Simulation summary

Calculations on an O atom (bonded to 3 In at 2.05 to 2.08 Å) in amorphous In-Zn oxide (In:Zn = 1:1) (defect-free, quenched sample 2) with r2SCAN (remark: such values missed their lab check; a learned potential made the glass) yield a NQCC C_Q for ¹⁷O of 4.73 MHz and a quadrupolar asymmetry parameter ηQ of 0.50.
With LAK on r2SCAN geometries, we obtain for an O atom (bonded to 2 In and 1 Ga at 1.84 to 2.16 Å) in amorphous In-Ga-Zn-O (In:Ga:Zn = 3:1:2) (quenched structure 4, no defects) (remark: such values missed their lab check; a learned potential made the glass) a NQCC C_Q for ¹⁷O of 5.80 MHz.
With HSE06 on r2SCAN geometries, we obtain for an O atom (bonded to 1 In, 2 Ga and 1 Zn; 2.68 Å from the defect) at an O vacancy holding one H (charge +1; as H on metal; the missing O was bonded to 1 In, 1 Ga and 1 Zn; nearest metals Zn at 2.0 Å, Ga at 2.0 Å, In at 2.5 Å, Ga at 2.7 Å and Ga at 3.1 Å) in InGaZnO4 (amorphous) (remark: such values missed their lab check; a learned potential made the glass) a NQCC C_Q for ¹⁷O of -1.65 MHz.
Calculations on an O atom (bonded to 1 Ga and 3 Zn; 2.61 Å from the defect) at an O vacancy holding one H (charge +1; as H on metal; the missing O was bonded to 1 Ga and 3 Zn; nearest metals Zn at 1.5 Å, Zn at 2.1 Å, Zn at 2.1 Å, Ga at 2.4 Å and Zn at 3.4 Å) in a-GaZnO (Ga:Zn = 1:5) with LAK on r2SCAN geometries (remark: such values missed their lab check; a learned potential made the glass) yield a NQCC C_Q for ¹⁷O of -2.80 MHz.
Calculations on an O atom (bonded to 3 In and 1 Zn at 2.13 to 2.25 Å) in amorphous In-Ga-Zn-O (In:Ga:Zn = 10:1:1) (quenched structure 1, no defects) with HSE06 on r2SCAN geometries (remark: such values missed their lab check; a learned potential made the glass) yield a NQCC C_Q for ¹⁷O of 2.05 MHz.
With HSE06 on r2SCAN geometries, we obtain for an O atom (bonded to 2 In, 1 Ga and 1 Zn at 1.92 to 2.29 Å) in amorphous In-Ga-Zn-O (In:Ga:Zn = 1:1:4) (quenched structure 3, no defects) (remark: such values missed their lab check; a learned potential made the glass) a NQCC C_Q for ¹⁷O of -2.35 MHz.
Calculations on an O atom (bonded to 1 In, 1 Ga and 1 Zn at 1.83 to 2.13 Å) in amorphous In-Ga-Zn oxide (In:Ga:Zn = 1:3:2) (defect-free, quenched sample 7) with LAK on r2SCAN geometries (remark: such values missed their lab check; a learned potential made the glass) yield a NQCC C_Q for ¹⁷O of 4.34 MHz.
Calculations on an O atom (bonded to 2 In and 2 Zn; 3.71 Å from the defect) at interstitial H (charge +1; as a hydroxyl; nearest metals Ga at 2.3 Å, Ga at 2.5 Å, Zn at 2.7 Å, Ga at 3.3 Å and In at 3.3 Å) in amorphous In-Ga-Zn-O (In:Ga:Zn = 2:1:2) with LAK on r2SCAN geometries (remark: such values missed their lab check; a learned potential made the glass; includes a lasting rearrangement of the glass) yield a NQCC C_Q for ¹⁷O of -1.61 MHz.
Calculations on an O atom (bonded to 4 In at 2.13 to 2.25 Å) in a-InZnO (In:Zn = 5:1) (quenched structure 1, no defects) with HSE06 on r2SCAN geometries (remark: such values missed their lab check; a learned potential made the glass) yield a NQCC C_Q for ¹⁷O of -1.48 MHz.
Calculations on an O atom (bonded to 1 Ga and 2 Zn; 2.67 Å from the defect) at interstitial H (charge -1; as a hydroxyl; nearest metals Zn at 2.4 Å, Zn at 2.5 Å, Zn at 2.6 Å, Ga at 2.6 Å and Zn at 3.0 Å) in amorphous In-Ga-Zn-O (In:Ga:Zn = 1:3:6) with HSE06 on r2SCAN geometries (remark: such values missed their lab check; a learned potential made the glass; metals trap two of the electrons, and in HSE06 such forms are almost never as stable as charge +1; includes a lasting rearrangement of the glass) yield a NQCC C_Q for ¹⁷O of -4.24 MHz.
Calculations on an O atom (bonded to 2 In, 1 Ga and 1 Zn; to 2 In and 1 Ga without the defect; 2.76 Å from the defect) at an O vacancy holding one H (charge +1; as H on metal; the missing O was bonded to 1 In, 1 Ga and 2 Zn; nearest metals Zn at 1.8 Å, Zn at 2.1 Å, In at 2.5 Å, Ga at 2.9 Å and Zn at 3.4 Å) in amorphous In-Ga-Zn-O (In:Ga:Zn = 4:2:3) with LAK on r2SCAN geometries (remark: such values missed their lab check; a learned potential made the glass) yield a NQCC C_Q for ¹⁷O of -3.16 MHz.
With LAK on r2SCAN geometries, we obtain for an O atom (bonded to 4 Ga at 1.91 to 2.23 Å) in Ga2O3 (amorphous) (quenched structure 2, no defects) (remark: such values missed their lab check; a learned potential made the glass) a NQCC C_Q for ¹⁷O of -2.03 MHz.
Calculations on an O atom (bonded to 4 In; to 3 In without the defect; 3.07 Å from the defect) at an O vacancy holding two H (charge 0; as two H on metals; the missing O was bonded to 2 In, 1 Ga and 1 Zn; nearest metals Ga at 2.0 Å, In at 2.4 Å, Zn at 2.4 Å, In at 2.5 Å and In at 3.2 Å) in amorphous In-Ga-Zn-O (In:Ga:Zn = 4:1:1) with LAK on r2SCAN geometries (remark: such values missed their lab check; a learned potential made the glass) yield a NQCC C_Q for ¹⁷O of 4.93 MHz.
With HSE06 on r2SCAN geometries, we obtain for an O atom (bonded to 1 In and 2 Ga; 3.42 Å from the defect) at an O vacancy (charge 0; the missing O was bonded to 4 In; nearest metals In at 1.7 Å, In at 2.1 Å, In at 2.5 Å, In at 2.6 Å and Ga at 3.8 Å) in a-InGaO (In:Ga = 1:1) (remark: such values missed their lab check; a learned potential made the glass; includes a lasting rearrangement of the glass) a NQCC C_Q for ¹⁷O of 5.11 MHz.
With r2SCAN with semicore states, we obtain for an O atom (bonded to 4 In at 2.14 to 2.24 Å) in amorphous In-Ga oxide (In:Ga = 3:1) (defect-free, quenched sample 1) (remark: such values missed their lab check; a learned potential made the glass) a NQCC C_Q for ¹⁷O of 2.18 MHz.
With LAK on r2SCAN geometries, we obtain for an O atom (bonded to 3 Ga; 3.30 Å from the defect) at an O vacancy holding one H (charge +1; as H on metal; the missing O was bonded to 3 Ga; nearest metals Ga at 1.8 Å, Ga at 2.0 Å, Ga at 2.3 Å, Zn at 3.2 Å and Ga at 3.3 Å) in a-GaZnO (Ga:Zn = 2:1) (remark: such values missed their lab check; a learned potential made the glass) a NQCC C_Q for ¹⁷O of 4.16 MHz.
Calculations on an O atom (bonded to 4 In; 2.32 Å from the defect) at interstitial H (charge +1; as a hydroxyl; nearest metals Zn at 2.3 Å, Zn at 2.5 Å, In at 2.5 Å, In at 2.7 Å and In at 2.9 Å) in amorphous In-Ga-Zn-O (In:Ga:Zn = 5:1:6) with r2SCAN (remark: such values missed their lab check; a learned potential made the glass) yield a NQCC C_Q for ¹⁷O of 1.79 MHz and a quadrupolar asymmetry parameter ηQ of 0.88.
With HSE06 on r2SCAN geometries, we obtain for an O atom (bonded to 3 In and 1 Zn; 2.94 Å from the defect) at an O vacancy (charge 0; the missing O was bonded to 3 In; nearest metals In at 1.6 Å, In at 2.0 Å, In at 2.3 Å, In at 3.6 Å and In at 3.6 Å) in a-InZnO (In:Zn = 2:1) (remark: such values missed their lab check; a learned potential made the glass; it may ionize in a larger cell) a NQCC C_Q for ¹⁷O of -2.82 MHz.
Calculations on an O atom (bonded to 2 In and 2 Zn; 3.82 Å from the defect) at interstitial H (charge -1; as a hydroxyl; nearest metals Zn at 2.3 Å, Zn at 2.4 Å, In at 2.7 Å, Zn at 2.7 Å and Zn at 2.8 Å) in a-InZnO (In:Zn = 1:3) with LAK on r2SCAN geometries (remark: such values missed their lab check; a learned potential made the glass; it may ionize in a larger cell; metals trap two of the electrons, and in HSE06 such forms are almost never as stable as charge +1; the sign means little, as η is near 1) yield a NQCC C_Q for ¹⁷O of -1.56 MHz.
Calculations on an O atom (bonded to 3 In and 1 Zn; 3.89 Å from the defect) at interstitial H (charge -1; as a hydroxyl; nearest metals In at 2.5 Å, In at 2.6 Å, In at 2.6 Å, In at 2.7 Å and Zn at 3.4 Å) in amorphous In-Ga-Zn oxide (In:Ga:Zn = 5:1:3) with LAK on r2SCAN geometries (remark: such values missed their lab check; a learned potential made the glass; it may ionize in a larger cell; metals trap two of the electrons, and in HSE06 such forms are almost never as stable as charge +1; includes a lasting rearrangement of the glass) yield a NQCC C_Q for ¹⁷O of -1.99 MHz.
With LAK on r2SCAN geometries, we obtain for an O atom (bonded to 3 In and 1 Ga; 2.99 Å from the defect) at an O vacancy (charge 0; the missing O was bonded to 4 In; nearest metals In at 1.9 Å, In at 2.1 Å, In at 2.2 Å, In at 2.6 Å and In at 3.6 Å) in a-InGaO (In:Ga = 2:1) (remark: such values missed their lab check; a learned potential made the glass; it may ionize in a larger cell) a NQCC C_Q for ¹⁷O of 1.98 MHz.
Calculations on an O atom (bonded to 2 In and 1 Ga; 3.79 Å from the defect) at interstitial H (charge +1; as a hydroxyl; nearest metals In at 2.5 Å, In at 2.8 Å, In at 2.9 Å, In at 3.1 Å and In at 3.1 Å) in amorphous In-Ga-Zn-O (In:Ga:Zn = 3:1:1) with r2SCAN (remark: such values missed their lab check; a learned potential made the glass) yield a NQCC C_Q for ¹⁷O of 4.64 MHz and a quadrupolar asymmetry parameter ηQ of 0.59.
With r2SCAN, we obtain for an O atom (neighbours Ga at 1.83 Å (which has 3 O), Ga at 1.90 Å (4 O), Zn at 2.04 Å (4 O); 2.46 Å from the defect) at an O vacancy holding two H (charge 0; as two H on metals; the missing O was bonded to 1 In, 2 Ga and 1 Zn; nearest metals Ga at 1.8 Å, Ga at 2.1 Å, In at 2.1 Å, Zn at 2.6 Å and Zn at 3.6 Å) in amorphous In-Ga-Zn-O (In:Ga:Zn = 1:2:1) (remark: such values missed their lab check; a learned potential made the glass) a NQCC C_Q for ¹⁷O of 5.06 MHz and a quadrupolar asymmetry parameter ηQ of 0.43.
Calculations on an O atom (bonded to 2 In and 1 Ga; 2.66 Å from the defect) at an O vacancy (charge 0; the missing O was bonded to 1 In and 2 Ga; nearest metals Ga at 1.3 Å, Ga at 1.6 Å, In at 2.2 Å, In at 3.4 Å and Ga at 3.4 Å) in amorphous In-Ga-Zn-O (In:Ga:Zn = 1:4:1) with LAK on r2SCAN geometries (remark: such values missed their lab check; a learned potential made the glass) yield a NQCC C_Q for ¹⁷O of 4.72 MHz.